Simulation summary

Li₉BiSb₂ in Immm, (001) slab, t_film = 6.9 Å | HSE06 | ionization potential 4.28 eV